Formula  Symmetry  System  Theory  Remark  Result
Cd3Se3TeZn  R3m, rhombohedral  substitutional Cl on the Te site (Cl_{Te}), 1 out of 4  r2SCAN meta-GGA  -  lattice constant a 8.635 Å; lattice constant c 10.67 Å; mean distance from the doped site to its 4 nearest neighbours 2.767 Å; change in volume per atom -0.063 %
CdO4Rb2Zn2  C2/m, monoclinic  neutral interstitial O (O_{i}), 36-site supercell  BEEF-vdW  -  computed widest gap near the Fermi level 1.514 eV; computed gap between filled and empty levels 1.514 eV
CoCuSn4  R-3m, rhombohedral  -  r²SCAN+rVV10  -  density of states within about 0.2 eV of the Fermi level 0.377 states/eV per atom
Au2CuGaSc4  R-3m, rhombohedral  (11-20)-oriented surface, 11.7 Å thick layer  DFT (PBEsol)  -  work function 3.78 eV
Al4Ir3Pt  P4/mmm, tetragonal  (110)-oriented surface, 8.2 Å thick layer  r2SCAN meta-GGA  -  surface energy 2.17 J/m2
NbCu2  P6/mmm  (10-11) surface, 10.5 Å film  HISS  -  work function 4.25 eV
MoNb4  -  film with its surfaces parallel to the (110) planes, ~10 Å slab cut parallel to {310} of the cubic parent structure, with Ta occupying the outermost Nb sites  HSE06 hybrid DFT  -  computed band gap 0.00 eV
CaITeTl  -  substitutional Se on the I site (Se_{I}) in a sheet, 1 out of 9  HSE06 hybrid DFT  doubtful  electron affinity 5.49 eV